Simulation summary

The reaction [C6H8]H* + RuO4 → [C6H8]ORuO2(OH)* at a full inhibitor layer of 1-hexyne (bound by BuCCH → C6H9* + ½ H2; 6.3 per nm²) on bare Ru(0001) surface (10 Pa gas pressure, 1.57 nm² cell) was studied in transition-state theory on rev-vdW-DF2//r2SCAN+rVV10 (remark: not checked against measurements; an unconfirmed saddle; the adsorbed precursor is ionized, so this holds only at about one per cell; with estimated vibrations), where its log10 of the net rate per site in s⁻¹ at 150 °C, ignoring competing reactions equals -6.4, its log10 of the net rate per site in s⁻¹ at 250 °C, ignoring competing reactions equals -5.3 and its log10 of the net rate per site in s⁻¹ at 350 °C, ignoring competing reactions equals -4.6.
The reaction [C6H6N]* + Hf(NMe2)4 → NMe2* + [C6H6N]Hf(NMe2)3 (Hf(NMe2)4 = tetrakis(dimethylamido)hafnium) at a full inhibitor layer of aniline (bound by aniline → C6H6N* + ½ H2; 3.9 per nm²) on Mo(110) with a (2×1) overlayer of 0.5 ML O in threefold hollow sites (1.82 nm² surface unit cell) was studied in optB88-vdW//r2SCAN+rVV10 (remark: not checked against measurements; from a constrained structure, not a true saddle), where its energy of the transition state with respect to the separated reactants equals 2.41 eV and its activation barrier from the adsorbed state equals 3.38 eV.
The reaction O-H* + MoO2(acac)2 → O-MoO(OH)(acac)2* (MoO2(acac)2 = bis(acetylacetonato)dioxomolybdenum) on native copper oxide modeled as Cu2O(100) with 5.6 bridging OH nm⁻² (1.43 nm² surface unit cell) was studied in optB88-vdW//r2SCAN+rVV10 (remark: r2SCAN+rVV10 missed its lab check on barriers; a higher saddle may lie on the way; an unconfirmed saddle; crowded by its periodic images), where its activation barrier from the adsorbed state equals 1.26 eV.
Tetrakis(dimethylamido)hafnium adsorbed on a full inhibitor layer of butyltrihydroxysilane (bound by Si(nBu)(OH)3 + OH* → SiC4H11O3* + H2O; 4.2 per nm²) on amorphous HfO2 with 6.7 OH per nm² (1.19 nm² cell) was studied in optB88-vdW//r2SCAN+rVV10 (remark: not checked against measurements; one patch of a glass that a learned potential made; the reference layer relaxed to a lower form), where its energy of molecular adsorption, with negative values meaning bound equals -1.00 eV.
Within transition-state theory on rev-vdW-DF2//r2SCAN+rVV10, H2 adsorbed on disordered RuO2 layer on Ru(0001), with 3.8 OH per nm² (a model of ruthenium's native oxide), carrying the product of WF6 → WF5* + F* (with further changes of bonds) (10 Pa gas pressure, 1.57 nm² cell) (remark: not checked against measurements; its electronic state is in doubt; one patch of a glass that a learned potential made; the precursor's own reaction is doubtful) is found to have a base-10 logarithm of the equilibrium fractional coverage of the intact adsorbate at 250 °C, without reactions of -8.1.
Bis(cyclopentadienyl)nickel adsorbed on methylated a-SiO2 (SiOCH model) with 2.8 Si-CH3 and 1.4 OH per nm² (1.45 nm² surface unit cell) was studied in transition-state theory on rev-vdW-DF2//r2SCAN+rVV10 (remark: not checked against measurements; one patch of a glass that a learned potential made; the slab may have a lower form), where its Arrhenius parameter Ea of molecular desorption at 250 °C equals 0.43 eV, its log10(k_des/s⁻¹) for molecular desorption at 150 °C equals 11.3, its log10(k_des/s⁻¹) for molecular desorption at 250 °C equals 12.3 and its log10(k_des/s⁻¹) for molecular desorption at 350 °C equals 12.9.
The reaction Hf(NMe2)4 → Hf(NMe2)3* + NMe2* (Hf(NMe2)4 = tetrakis(dimethylamido)hafnium) at a full inhibitor layer of phenylphosphonic acid (bound by PhPO3H2 → PC6H6O3* + ½ H2; 2.0 per nm²) on bare W(110) (1.48 nm² cell) was studied in rev-vdW-DF2//r2SCAN+rVV10 (remark: not checked against measurements; other bonds change too), where its reaction energy from the separated reactants to the adsorbed products equals -0.26 eV.
Within r2SCAN+rVV10, the reaction Ru(cymene)(chd) → Ru(chd)* + cymene* (Ru(cymene)(chd) = (1,3-cyclohexadiene)(p-cymene)ruthenium) at a full inhibitor layer of acetylacetone (enol) (bound by Hacac → C5H7O2* + ½ H2; 3.4 per nm²) on bare TiN(100) (1.78 nm² cell) (remark: not checked against measurements; a structure isn't fully relaxed; a surface atom is drawn up, over an unknown barrier; the top may be a constrained point on the way into the layer) is found to have an energy of the transition state with respect to the separated reactants of 6.76 eV and a transition-state destabilization by the inhibitor (positive if raised), inhibited minus uninhibited surface at their respective best sites of 6.94 eV.
MoOCl4 adsorbed on hydroxyl-covered hexagonal La2O3(0001) (OH coverage 10.0 nm⁻²) (1.20 nm² surface unit cell) was studied in r2SCAN+rVV10 (remark: includes a surface proton's move; the adsorbed molecule has a nearly broken bond; the slab has a lower form; the surface has many forms, and lower ones may exist), where its shortest molybdenum–oxygen distance, from the molecule to the surface equals 1.77 Å, its shortest chlorine–lanthanum distance, from the molecule to the surface equals 3.09 Å, its shortest chlorine–hydrogen distance, from the molecule to the surface equals 2.11 Å, its maximum relative elongation of the molecule's Mo–Cl bonds on adsorption equals 24 % and its net QTAIM (Bader) charge of the adsorbed species equals -0.66 e.
The reaction HfCp(NMe2)3 → Hf(NMe2)3* + C5H5* (HfCp(NMe2)3 = (cyclopentadienyl)tris(dimethylamido)hafnium) on clean NiAl(110) (0.92 nm² surface unit cell) was studied in optB88-vdW//r2SCAN+rVV10 (remark: not checked against measurements), where its reaction energy to the adsorbed products relative to the separated reactants (annealed surface) equals -1.05 eV.
Within transition-state theory on r2SCAN+rVV10, the reaction Ru(PhEt)(Et-chd) → Ru(PhEt)* + Et-chd (Ru(PhEt)(Et-chd) = (1-ethyl-1,4-cyclohexadiene)(ethylbenzene)ruthenium) on amorphous WO3 with 4.1 OH per nm² (a model of tungsten's native oxide) (1.46 nm² cell, gas at 10 Pa) (remark: this method missed its lab check on sticking probabilities; a lower path may exist; an electron probably moves on adsorption; an upper limit; crowded by its periodic images; from a constrained structure, not a true saddle; its electronic state is in doubt; one patch of a glass that a learned potential made; the adsorbed molecule is an ion; with estimated vibrations) is found to have a log10 of the net rate per site in s⁻¹ at 150 °C, ignoring competing reactions of -0.7, a log10 of the net rate per site in s⁻¹ at 250 °C, ignoring competing reactions of -0.9, a log10 of the net rate per site in s⁻¹ at 350 °C, ignoring competing reactions of -1.0 and a log10 of the net rate per site in s⁻¹ at 450 °C, ignoring competing reactions of -1.0.
Within transition-state theory on r2SCAN+rVV10, the reaction TiI4 → TiI3* + I* at a full inhibitor layer of butanethiol (bound by BuSH → C4H9S* + ½ H2; 6.1 per nm²), less one molecule per cell, on bare Cu(111) surface (10 Pa gas pressure, 1.48 nm² cell) (remark: not checked against measurements; an inhibitor lifts off the surface, over an unknown barrier; from a constrained structure, not a true saddle; includes a rearrangement of the surface; other bonds change too; the inhibitors move aside, over an unknown barrier; the top may be a constrained point on the way into the layer; with estimated vibrations) is found to have a log10 of the prefactor of the reaction from the adsorbed state in s⁻¹ at 400 °C of 13.5 and a decadic logarithm of the rate coefficient in s⁻¹ for reaction out of the adsorbed state at 400 °C of 1.5.
(1-ethyl-1,4-cyclohexadiene)(ethylbenzene)ruthenium adsorbed on 4H-SiC(0001), with one H on each top Si atom (0.98 nm² cell) was studied in transition-state theory on r2SCAN+rVV10 (remark: not checked against measurements; crowded by its periodic images; on the hexagonally stacked one of this polytype's two terraces), where its Arrhenius parameter Ea of molecular desorption at 250 °C equals 0.63 eV, its log10 of the pre-exponential factor for molecular desorption in s⁻¹ at 250 °C equals 17.8, its log10(k_des/s⁻¹) for molecular desorption at 150 °C equals 10.4, its log10(k_des/s⁻¹) for molecular desorption at 250 °C equals 11.8 and its log10(k_des/s⁻¹) for molecular desorption at 350 °C equals 12.8.
The reaction MoO2Br* + H2 → MoHO2* + HBr on hydroxylated monoclinic ZrO2(-111), with 4.5 bridging OH per nm², carrying the product of O-H* + MoO2Br2 → O-MoO2Br* + HBr (1.33 nm² cell, gas at 10 Pa) was studied in transition-state theory on HSE06-D3(BJ)//r2SCAN+rVV10 (remark: not checked against measurements; the adsorbed and transition states count from slightly different forms of the surface; the reference surface relaxed to a lower form), where its Arrhenius activation energy Ea with the adsorbed state as initial state, T = 250 °C equals 1.55 eV and its decadic logarithm of the rate coefficient in s⁻¹ for reaction out of the adsorbed state at 250 °C equals -3.5.
The reaction Ru(tmm)(CO)3 → Ru(tmm)(CO)2* + CO* (Ru(tmm)(CO)3 = tricarbonyl(trimethylenemethane)ruthenium) at a full inhibitor layer of (dimethylamino)trimethylsilane (bound by SiMe3(NMe2) → SiC5H14N* + H*; 2.7 per nm²), less one molecule per cell, on clean (111) face of CoSi2 exposing a Si-Co-Si triple layer (1.10 nm² surface unit cell) was studied in optB88-vdW//r2SCAN+rVV10 (remark: not checked against measurements; the top may be a constrained point on the way into the layer), where its energy of the transition state with respect to the separated reactants equals 0.43 eV and its transition-state destabilization by the inhibitor (positive if raised), inhibited minus uninhibited surface at their respective best sites equals 1.83 eV.
The reaction Cl* + HfCp(NMe2)3 → NMe2* + Hf(C5H5)Cl(NMe2)2 (HfCp(NMe2)3 = (cyclopentadienyl)tris(dimethylamido)hafnium) on dimerized Si(100)-(2×1) surface saturated with one Cl atom per dimer atom (1.18 nm² surface unit cell) was studied in optB88-vdW//r2SCAN+rVV10 (remark: r2SCAN+rVV10 missed its lab check on barriers; a lower path may exist), where its energy of the transition state with respect to the separated reactants equals 0.39 eV.